{"compound": "H-terminated Si(110) (one H per surface Si atom)", "system": "etch step (*Si)(*SiH)2Si• + SF4(g) → (*Si)(*SiH)2SiF + SF3(g) (the dangling bond taking F from SF4), 1.25 nm² cell", "method": "HSE06-D3(BJ)//r2SCAN+rVV10 with a CCSD(T) cluster correction", "remark": "not checked against measurements; a structure isn't fully relaxed; its electronic state is in doubt", "desorption energy of the gaseous product [eV]": 0.19}